{"formula": "Th4Ni2C5 (thorium nickel carbide)", "sg": "P2/m, No. 10", "xc": "r²SCAN", "theoretical density [g/cm³]": 10.49, "formation energy ΔEcp relative to the most competing phases [meV per atom]": 48, "E_coh [eV per atom]": 6.85, "N(EF) [per eV per atom]": 0.54}
{"formula": "Pd7Sn intermetallic", "sg": "Fm-3m, No. 225", "xc": "r²SCAN", "theoretical density [g/cm³]": 11.57, "formation energy ΔEcp relative to the most competing phases [meV per atom]": 10, "E_coh [eV per atom]": 4.24, "N(EF) [per eV per atom]": 1.03}
{"formula": "CaMgPd", "sg": "Pnma", "xc": "r2SCAN+rVV10", "theoretical density [g/cm³]": 4.28, "formation energy ΔEcp relative to the most competing phases [meV per atom]": -22, "E_coh [eV per atom]": 3.40, "N(EF) [per eV per atom]": 0.40}
{"formula": "Ta2NbTe6 (tantalum niobium telluride)", "sg": "C2/m, No. 12", "xc": "r2SCAN+rVV10", "theoretical density [g/cm³]": 8.42, "formation energy ΔEcp relative to the most competing phases [meV per atom]": -5, "E_coh [eV per atom]": 4.75, "N(EF) [per eV per atom]": 0.36}
{"formula": "Zn2HgTe2S", "sg": "Cmc21, No. 36", "xc": "r2SCAN+rVV10", "theoretical density [g/cm³]": 6.35, "formation energy ΔEcp relative to the most competing phases [meV per atom]": 82, "E_coh [eV per atom]": 2.49}
{"formula": "AlSbO4", "sg": "Cmmm, No. 65", "xc": "r²SCAN", "theoretical density [g/cm³]": 5.77, "formation energy ΔEcp relative to the most competing phases [meV per atom]": 8, "E_coh [eV per atom]": 5.22}
{"formula": "ThBi intermetallic", "sg": "Fm-3m, No. 225", "xc": "r²SCAN", "theoretical density [g/cm³]": 10.71, "E_coh [eV per atom]": 4.84, "N(EF) [per eV per atom]": 0.817}
{"formula": "ordered CdSe0.8S0.2", "sg": "P3m1, No. 156", "xc": "r2SCAN+rVV10", "theoretical density [g/cm³]": 5.45, "formation energy ΔEcp relative to the most competing phases [meV per atom]": 5, "E_coh [eV per atom]": 2.79}